Formula, Space group, Functional, Result
Pt3TeS3Se2, P3m1, r²SCAN+rVV10, N(E) within ~0.2 eV of EF 0.151 states/eV per atom
trigonal WTi3Se3Te5, P3m1, r²SCAN+rVV10, formation energy from the elements -0.71 eV atom⁻¹